| Crystal | Symmetry | System | Theory | Shortest Co–N bond length, q = +2 [Å] | Shortest Co–N bond length, q = +1 [Å] | Shortest Co–N bond length, q = 0 [Å] | Shortest Co–C bond length, q = -1 [Å] | Shortest Co–C bond length, q = -2 [Å] | Shortest Co–C bond length, q = -3 [Å] |
|---|---|---|---|---|---|---|---|---|---|
| CN$_{4}$Si$_{2}$ | Aea2, no. 41 | cobalt interstitial | HSE06 | 2.07 | 2.14 | 1.85 | 1.84 | 1.87 | 1.82 |